First-principles data

| formula | case | functional | remark | stable charge across the gap of Si [e] |
|---|---|---|---|---|
| a Si dangling bond (backed by three O) with added Br near the interface of SiO2 on Si(110) | 4.3 Å into the amorphous SiO2 from interface 2 | DFT-HSE06 | one site in one model; shallow levels aren't counted; a lower structure may be missing | 0.00 |
| a regular Si atom (as a self-trapping site) near the interface of HfO2/nitrided SiO2 on Si(001) | 1.1 Å into the amorphous SiO2 from interface 3, the second interface of SiO2 with HfO2, at a site bonded to 2 N + 2 O | TASK | one site in one model; shallow levels aren't counted | 0.00 |